Simulation summary

## Nb3Te4(0001) slab (P63/m), 9.1 Å film
DFT-PBE results
calculated band gap: 0.0 eV
experiment: bulk Nb3Te4 (Nb3Te4 type, P63/m): band gap 0 eV (a metal, no gap)

## VTaO5 (P21/m)
r2SCANh results
calculated band gap: 2.8 eV

## AlGaScN3 (P3m1)
DFT-PBE results
calculated band gap: 2.6 eV

## Ga2NAs (P3m1), (11-20) surface, 7.3 Å film
DFT-PBE results
calculated band gap: 0.6 eV

## Ag2BiNbO6 (R3)
DFT-PBEsol results
calculated band gap: 0.0 eV

## CdS, (11-20) film, about 8 Å thick
DFT (LDA) results
calculated band gap: 1.6 eV

## NaHS (P21/m), (010) surface, 9.0 Å film
DFT-HSE06 results
calculated band gap: 4.2 eV

## Sn2GeSb6Te12, 2D form
HSE06@PBE results
calculated band gap: 0.9 eV